First-principles data

Task: estimate the HSE06 result for Ge5S2Te3 in Cm.
Answer: calculated smallest direct gap 1.037 eV and hole mass (harmonic mean over directions) 0.271 m_e

Task: estimate the PBEsol result for AuHfTi in P-3m1.
Answer: resistivity times mean free path, ρλ (in the basal plane) 13.12 10⁻¹⁶ Ω m², resistivity times mean free path, ρλ (along c) 10.65 10⁻¹⁶ Ω m², Poisson's ratio (Hill average) 0.390, longitudinal speed of sound in a polycrystal 3.716 km/s, transverse speed of sound in a polycrystal 1.578 km/s and elastic Debye temperature 204.1 K

Task: estimate the WC result for GeMg3S4 in I-42m.
Answer: electron effective mass 0.51 m_e

Q: What does PBEsol give for Ga4PN2Sb in Pm (remark: doubtful: it relaxed to a cell whose proportions differ from the given one's by over 8%)?
A: The volume is 16 Å³/atom.

Task: estimate the r2SCAN result for BiSbSc2Ti2 in I4mm.
Answer: formation energy -0.6 eV/atom

Q: What does PBEsol give for VRuGe in P-6m2?
A: The lowest optical phonon at the zone centre (negative if imaginary) is 79.61 cm⁻¹, the resistivity from phonons at 300 K (in the basal plane) is 48.44 μΩ cm, the resistivity from phonons at 300 K (along c) is 34.44 μΩ cm, the electron-phonon coupling constant λ is 0.912 and the electrons' mean free path at 300 K is 2.331 nm.

Q: What does DD-r²SCANH give for MgCrO4 in Cmcm?
A: The calculated band gap is 4.6 eV.

Task: estimate the r2SCAN result for Ga4MgPt2Sr in Amm2.
Answer: lattice constant a 7.190 Å, lattice constant b 4.229 Å, lattice constant c 9.933 Å, density 8.588 g/cm³ and mean distance to the nearest neighbour 2.638 Å

Task: estimate the PBEsol result for La2NiZn in Amm2 (under an applied pressure of 1.5 GPa).
Answer: lattice constant a 4.410 Å, lattice constant b 3.877 Å, lattice constant c 10.89 Å, density 7.171 g/cm³, mean distance to the nearest neighbour 2.739 Å and shortest distance from Ni to its first shell of neighbours 2.550 Å

Task: estimate the PBEsol result for Cd3SeTe4Zn2 in I-4m2.
Answer: lowest optical phonon at the zone centre (negative if imaginary) 28.94 cm⁻¹

Q: What does HSE06 give for HfCr2N in P4/nmm?
A: The formation energy is -0.3 eV/atom.

Q: What does rev-vdW-DF2 give for IrNb3Pt2 in P4/mmm?
A: The calculated band gap is 0.0 eV.

Q: What does r²SCAN+rVV10 give for GeSeSn4Te4 in I4mm?
A: The formation energy is -0.2 eV/atom.

Q: What does MACE-MPA-0 (machine-learned potential) give for Ag2CaNi2Si4Sr in C222?
A: The formation energy is -0.4 eV/atom.

Q: What does PET-OMAD-S (machine-learned potential) give for AsGa2In2P3 in P-4m2?
A: The lowest optical phonon at the zone centre (negative if imaginary) is 48.04 cm⁻¹.

Q: What does PBEsol give for AlHgKS4Zn in C2?
A: The volume is 23 Å³/atom.